{"formula": "non-crystalline SiOₓ of composition x = 1.75 (Si40O70 cell)", "case": "one triplet O2 molecule, at one cell's bottleneck, in a ring of 7 Si and 7 O atoms, centred 1.9 Å from the nearest atom of the undisturbed glass, closest contact O to O 2.48 Å", "xc": "rev-vdW-DF2 on r2SCAN+rVV10 geometries", "remark": "not checked against measurements; the glass is a bond-switching model; the search can miss sites where the gas takes an electron or reacts", "barrier to permeation (highest point of the easiest path through the glass, relative to the free gas) [eV]": 1.03, "barrier to diffusion (highest point of the easiest path through the glass, relative to the lowest site) [eV]": 1.28}
{"formula": "amorphous La2Si2O7 network", "case": "one H2O molecule, at one cell's bottleneck, in a ring of 2 La, 3 Si and 5 O atoms, centred 1.29 Å from the nearest atom of the undisturbed glass, closest contact H to O 1.82 Å", "xc": "r2SCAN on r2SCAN+rVV10 geometries", "remark": "not checked against measurements; a learned potential made the glass; bonds of the glass change; for the intact gas, which may also react with the glass; a lower path may be missing", "barrier to permeation (highest point of the easiest path through the glass, relative to the free gas) [eV]": 0.88}
{"formula": "amorphous Al2SiO5 network", "case": "one Ne atom", "xc": "rev-vdW-DF2 on r2SCAN+rVV10 geometries", "remark": "not checked against measurements; a learned potential made the glass", "barrier to permeation (highest point of the easiest path through the glass, relative to the free gas, median over 5 cells) [eV]": 1.82}
{"formula": "non-crystalline SiOₓ of composition x = 1.5 (Si44O66 cell)", "case": "one N2 molecule, at one cell's bottleneck, in a ring of 10 Si and 9 O atoms, centred 2.48 Å from the nearest atom of the undisturbed glass, closest contact N to O 2.71 Å", "xc": "rev-vdW-DF2 on r2SCAN+rVV10 geometries", "remark": "not checked against measurements; the glass is a bond-switching model", "barrier to permeation (highest point of the easiest path through the glass, relative to the free gas) [eV]": 0.24, "barrier to diffusion (highest point of the easiest path through the glass, relative to the lowest site) [eV]": 0.49}
{"formula": "amorphous GeSe2 network", "case": "one CO molecule, in the limiting constriction of one cell, whose centre lies 2.15 Å from the nearest atom of the undistorted network, shortest contact 3.03 Å for C···Se", "xc": "r2SCAN+rVV10", "remark": "not checked against measurements; a learned potential made the glass", "barrier to permeation (highest point of the easiest path through the glass, relative to the free gas) [eV]": 0.41, "barrier to diffusion (highest point of the easiest path through the glass, relative to the lowest site) [eV]": 0.68, "zero-point correction to the barrier to permeation [eV]": 0.03}